DFT results

| compound | system | functional | remark | result |
|---|---|---|---|---|
| amorphous mixed oxide of indium, gallium and zinc in the atomic proportions 4:2:3 | In atom (bonded to 5 O; 3.87 Å from the defect) at an O vacancy (charge 0; the missing O was bonded to 4 In; nearest metals In at 2.2 Å, In at 2.2 Å, In at 2.4 Å, In at 2.4 Å and In at 3.1 Å) | r²SCAN | not checked against measurements; a learned potential made the glass; with the core hole its sign may differ | initial-state In 1s binding-energy shift (relative to its element's mean in the defect-free film) 0.00 eV; initial-state In 1s binding-energy shift (relative to the same atom without the defect) 0.09 eV |
| RuO<sub>2</sub> adsorbate on Ru/Si-terminated RuSi(110) in the CsCl structure | - | detailed balance with unit sticking on optB88-vdW//rev-vdW-DF2 | the same calculation in rev-vdW-DF2 missed its lab check on binding energies; the surface itself rearranges | log10 of the desorption rate constant in s⁻¹ (200 °C) -38.3; log10 of the desorption rate constant in s⁻¹ (300 °C) -28.5; log10 of the desorption rate constant in s⁻¹ (400 °C) -21.6 |
| CsCl-type ScPt | r²SCAN geometry | PBEsol + Boltzmann transport with a constant mean free path | not checked against measurements; the lattice has imaginary phonons at 295 K in one or more functionals | transverse orbital magnetoresistance Δρ/ρ (averaged over three axes, with field times mean free path at 100 T nm) 0.77 %; transverse orbital magnetoresistance Δρ/ρ (averaged over three axes, with field times mean free path at 1000 T nm) 18 %; longitudinal orbital magnetoresistance Δρ/ρ (averaged over three axes, with field times mean free path at 100 T nm) 0.41 %; longitudinal orbital magnetoresistance Δρ/ρ (averaged over three axes, with field times mean free path at 1000 T nm) 8.0 % |
| aqueous ligand exchange reaction [Ge(OH)<sub>6</sub>]²⁻ + C<sub>2</sub>H<sub>5</sub>NO<sub>2</sub> → [Ge(C<sub>2</sub>H<sub>4</sub>NO<sub>2</sub>)(OH)<sub>5</sub>]²⁻ + H<sub>2</sub>O | ligand, in any protonation state: glycinate | PBE0-D3(BJ)/SMD//B3LYP-D4 with 12 explicit outer waters | not checked against measurements, and ωB97M-V/SMD's mean absolute error on binding constants is 1.8 log units | log10 of the equilibrium constant at 25 °C 0.9 |
| (111)-oriented silicon in which every top surface atom carries one H atom | etch step H2O2(g) → H2O (near the surface, with no covalent bond to it) + O (on a further Si and a further H), with the surface's Si-H parted (the first reaction of H2O2 near the Si-Si back bond of (*Si)Si(OH)3; once the site has reacted with 2 H2O), simulation box with 1.15 nm² in-plane area | r2SCAN+rVV10 | - | zero-point correction to the activation barrier (from the adsorbed state) -0.07 eV; zero-point correction to the transition-state energy (relative to the separated reactants) 0.01 eV; zero-point correction to the adsorption energy before reaction 0.08 eV; zero-point correction to the reaction energy (from the separated reactants to the product) 0.08 eV |
| hydroxylated hexagonal La<sub>2</sub>O<sub>3</sub>(0001) surface at a coverage of 10.0 OH nm⁻² | surface O atom (bonded to 5 La; 3.2 Å below the surface's top heavy atom; one of 4 alike) | r2SCAN ΔSCF on r2SCAN+rVV10 geometries | its lab check passed, but had no case like this; one of several forms of this termination; the surface is metastable, as it has a lower form; the substrate's O line converged slowly | initial-state part of the O 1s shift (relative to the substrate's own line) -0.18 eV |
| single P_Si defect 4.5 Å beneath the Si-terminated IrSi(011) surface | indexed with b < a < c | rev-vdW-DF2 | - | height of P above the clean surface's top atoms -4.46 Å; displacement of P from the lattice site 0.15 Å; distance from P to the nearest Ir 2.36 Å; distance from P to the nearest Si 2.80 Å; Bader charge of P 0.14 e; largest displacement of a host atom 0.21 Å |
| gas-phase dissociative electron attachment e⁻ + CH2(SiMe3)2 → (CH3)2SiCH2Si(CH3)3 + CH3⁻ | parent molecule: bis(trimethylsilyl)methane | r2SCAN-D4//ωB97X-D3(BJ) | not checked against measurements | thermochemical threshold energy at 0 K 3.72 eV |
| B1-phase ZnO with Na occupying 25% and Ga occupying 25% of cation sites | fully relaxed, single Zn<sub>24</sub>Na<sub>12</sub>Ga<sub>12</sub>O<sub>48</sub> SQS | HSE06 on r2SCAN+rVV10 geometries | the same calculation in r2SCAN+rVV10 missed its lab check | energy relative to the wurtzite phase 56.9 meV per formula unit |
| amorphous mixed oxide of indium, gallium and zinc in the atomic proportions 2:2:1 | O atom (bonded to 3 In and 1 Ga; 2.56 Å from the defect) at interstitial H (charge -1; as a hydroxyl; nearest metals Ga at 2.4 Å, In at 2.6 Å, In at 2.6 Å, In at 2.6 Å and In at 2.9 Å) | r²SCAN | such values missed their lab check; a learned potential made the glass; it may ionize in a larger cell; metals trap two of the electrons, and in HSE06 such forms are almost never as stable as charge +1 | quadrupole coupling C_Q of ¹⁷O 3.27 MHz; field-gradient asymmetry η 0.16 |
| clean Si(001)-2×1, strained by −3.0% in its plane | reaction P (adatom) + Si (top layer) → P (top layer) + Si (adatom) (an adatom's exchange into the top layer), 2.22 nm² cell | transition-state theory on rev-vdW-DF2//r2SCAN+rVV10 | not checked against measurements | log10 of the rate constant of crossing the barrier in s⁻¹ (400 °C) 6.6; log10 of the rate constant of crossing the barrier in s⁻¹ (600 °C) 8.1; log10 of the rate constant of crossing the barrier in s⁻¹ (800 °C) 9.1; log10 of the rate constant of crossing the barrier in s⁻¹ (1000 °C) 9.7 |
| aqueous [AlF<sub>6</sub>]³⁻ ion | singlet octahedral complex | B3LYP-D4/C-PCM with no outer waters | - | bond length from Al to F 1.852 Å |